Within PBEsol ΔSCF on r2SCAN+rVV10 geometries, a Ga atom (bonded to 2 C, and to 2 Ru and Al of the surface) of intact adsorbed GaEt3 on RuAl(110) (clean surface) (surface concentration Γ = 1.00 nm⁻²) (remark: not checked against measurements; partly dissociated, with a bond stretched by over 18%; at best metastable, as a reacted form is lower) is found to have a core-level Ga 2p3/2 binding-energy shift (relative to Ga bonded to 3 C in gaseous GaEt3, after adding the adsorbate-free surface's work function) of -1.75 eV. Within PBEsol ΔSCF on r2SCAN+rVV10 geometries, a Ga atom (bonded to 3 C, and to O of the surface) of intact adsorbed GaEt3 on Mo(110), with half a layer of O in threefold hollows (2×1) (coverage 0.89 per nm²) (remark: not checked against measurements; at best metastable, as a reacted form is lower) is found to have a core-level Ga 2p3/2 binding-energy shift (relative to Ga bonded to 3 C in gaseous GaEt3, after adding the adsorbate-free surface's work function) of -1.81 eV. A Ga atom (bonded to C, and to O of the surface) of intact adsorbed GaMe on hydroxylated alpha-phase Al2O3 (0001) with 15.3 × 10¹⁴ bridging OH groups per cm² (surface concentration Γ = 0.73 nm⁻²) was studied in HSE06 ΔSCF on r2SCAN+rVV10 geometries (remark: not checked against measurements), where its core-level Ga 2p3/2 binding-energy shift (relative to Ga bonded to C in gaseous GaMe) equals -2.74 eV. A surface Ga atom (bonded to 4 O, and to N of the adsorbate; 2.0 Å below the adsorbate-free surface's top heavy atom) beside intact adsorbed In(NMe2)3 on bare non-crystalline InGaZnO4 (surface concentration Γ = 0.86 nm⁻²) was studied in r2SCAN ΔSCF on r2SCAN+rVV10 geometries (remark: its lab check passed, but had no case like this; one small patch, and a learned potential made the glass), where its Ga 2p3/2 BE shift from the substrate signal equals 0.15 eV, its initial-state contribution to the substrate-referenced gallium 2p3/2 binding-energy shift equals 0.04 eV and its final-state component of the Ga 2p3/2 CLS (referenced to the substrate line) equals 0.11 eV. Within PBEsol ΔSCF on r2SCAN+rVV10 geometries, a surface Ga atom (bonded to 3 O, and to O of the adsorbate; 0.1 Å below the adsorbate-free surface's top heavy atom) beside reacted hexafluoroacetylacetone (enol) (split into C5HF6O2 (on Ga and O) and H (on O)) on clean β-Ga2O3(010) slab (surface concentration Γ = 0.73 nm⁻²) (remark: its lab check passed, but had no case like this; the surface is metastable, as it has a lower form; other products may be lower) is found to have a Ga 2p3/2 BE shift from the substrate signal of 0.35 eV. Within HSE06 ΔSCF on r2SCAN+rVV10 geometries, a Ga atom (bonded to 3 C, and to N of the surface) of intact adsorbed GaMe3 on non-crystalline Si3N4 functionalized with NH2 at 4.3 groups/nm² and NH at 4.3 groups/nm² (surface concentration Γ = 0.86 nm⁻²) (remark: not checked against measurements; one small patch, and a learned potential made the glass; the surface is metastable, as it has a lower form) is found to have a Ga 2p3/2 core-level shift (CLS) from gallium coordinated to 3 C in an isolated GaMe3 molecule of -2.93 eV. A Ga atom (in C6H19GaHfN3O2; bonded to 2 O, and to 2 O of the surface) of the adsorbed product of the step Ga-O-H* + Hf(NMe2)4 → Ga-O-Hf(NMe2)3* + HNMe2 (earlier: GaMe3 binds at O-H and loses Me as CH4, then H2O replaces the grafted group's Me with OH, releasing CH4 (twice)) on α-cristobalite SiO2(101) with 4.9 single silanols per nm² (coverage 0.61 per nm²) was studied in HSE06 ΔSCF on r2SCAN+rVV10 geometries (remark: not checked against measurements; the product may have lower forms), where its Ga 2p3/2 core-level shift (CLS) from gallium coordinated to 3 C in an isolated GaMe3 molecule equals 0.69 eV. A surface Ga atom (bonded to H and 3 N; level with the surface's top heavy atom; one of 9 alike) of GaN(0001), with H on three in four of the top Ga atoms was studied in r2SCAN ΔSCF on r2SCAN+rVV10 geometries (remark: its lab check passed, but had no case like this; the slab has an unscreened polarization field; the slab's own field lowers the top's lines by roughly 0.2 eV against the substrate's), where its Ga 2p3/2 BE shift from the substrate signal equals -0.33 eV and its initial-state contribution to the substrate-referenced gallium 2p3/2 binding-energy shift equals -0.45 eV. Within HSE06 ΔSCF on r2SCAN+rVV10 geometries, a Ga atom (bonded to O and 2 C) of gaseous isopropoxodimethylgallium (GaMe2(OiPr)) (isolated-molecule calculation) (remark: its lab check passed, but lacked some of these elements) is found to have a Ga 2p3/2 core-level shift (CLS) from gallium coordinated to 3 C in an isolated GaMe3 molecule of 0.20 eV. A surface Ga atom (bonded to 3 As, and to O of the adsorbate; 0.5 Å below the adsorbate-free surface's top heavy atom; one of 2 alike) beside intact adsorbed MoO2Cl2 on GaAs(110) (clean surface) (surface concentration Γ = 0.74 nm⁻²) was studied in r2SCAN ΔSCF on r2SCAN+rVV10 geometries (remark: its lab check passed, but had no case like this), where its Ga 2p3/2 BE shift from the substrate signal equals 0.11 eV, its initial-state contribution to the substrate-referenced gallium 2p3/2 binding-energy shift equals -0.19 eV and its final-state component of the Ga 2p3/2 CLS (referenced to the substrate line) equals 0.30 eV. A Ga atom (bonded to 3 C, and to O of the surface) of intact adsorbed GaEt3 on Ir(111), with a quarter layer of O in fcc hollows (2×2) (coverage 0.98 per nm²) was studied in r2SCAN ΔSCF on r2SCAN+rVV10 geometries (remark: not checked against measurements; at best metastable, as a reacted form is lower), where its core-level Ga 2p3/2 binding-energy shift (relative to Ga bonded to 3 C in gaseous GaEt3, after adding the adsorbate-free surface's work function) equals -1.52 eV, its initial-state part of the Ga 2p3/2 shift (relative to Ga bonded to 3 C in gaseous GaEt3, after adding the adsorbate-free surface's work function) equals 0.43 eV and its final-state (screening) part of the Ga 2p3/2 shift (relative to Ga bonded to 3 C in gaseous GaEt3, after adding the adsorbate-free surface's work function) equals -1.95 eV. Within r2SCAN ΔSCF on r2SCAN+rVV10 geometries, a Ga atom (bonded to 3 N) of gaseous tris(diethylamido)gallium (Ga(NEt2)3) (isolated-molecule calculation) (remark: its lab check passed, but lacked some of these elements) is found to have a Ga 2p3/2 core-level shift (CLS) from gallium coordinated to 3 C in an isolated GaMe3 molecule of -0.75 eV, an initial-state part of the Ga 2p3/2 shift (relative to Ga bonded to 3 C in gaseous GaMe3) of -0.25 eV and a final-state (screening) part of the Ga 2p3/2 shift (relative to Ga bonded to 3 C in gaseous GaMe3) of -0.50 eV. A Ga atom (bonded to 3 C, and to O of the surface) of intact adsorbed GaEt3 on hydroxylated monoclinic HfO2(-111) surface (2.3 terminal OH/nm², 2.3 bridging OH/nm²) (surface concentration Γ = 0.76 nm⁻²) was studied in HSE06 ΔSCF on r2SCAN+rVV10 geometries (remark: not checked against measurements), where its core-level Ga 2p3/2 binding-energy shift (relative to Ga bonded to 3 C in gaseous GaEt3) equals -1.79 eV. Within RPBE ΔSCF on r2SCAN+rVV10 geometries, a Ga atom (bonded to 3 C, and to Si and Ti of the surface) of intact adsorbed GaEt3 on bare C54-TiSi2(001) (coverage 0.64 per nm²) (remark: not checked against measurements; the thin slab distorts; the surface is metastable, as it has a lower form; at best metastable, as a reacted form is lower) is found to have a core-level Ga 2p3/2 binding-energy shift (relative to Ga bonded to 3 C in gaseous GaEt3, after adding the adsorbate-free surface's work function) of -2.85 eV. Within HSE06 ΔSCF on r2SCAN+rVV10 geometries, a Ga atom (in C4H10Ga; bonded to 2 C, and to Si of the surface) of reacted GaEt3 (split into C4H10Ga (on Si) and C2H5 (on Si)) on p(2×2) asymmetric-dimer reconstruction of clean Si(100) (surface concentration Γ = 0.85 nm⁻²) (remark: not checked against measurements; other products may be lower) is found to have a core-level Ga 2p3/2 binding-energy shift (relative to Ga bonded to 3 C in gaseous GaEt3) of -0.89 eV. A Ga atom (in C2H6Ga; bonded to 2 C, and to 3 Ru of the surface) of the adsorbed product of the step GaMe3 → GaMe2* + Me* on bare Ru(0001) slab (surface concentration Γ = 0.99 nm⁻²) was studied in PBEsol ΔSCF on r2SCAN+rVV10 geometries (remark: not checked against measurements; the product may have lower forms), where its core-level Ga 2p3/2 binding-energy shift (relative to Ga bonded to 3 C in gaseous GaMe3, after adding the adsorbate-free surface's work function) equals -1.89 eV.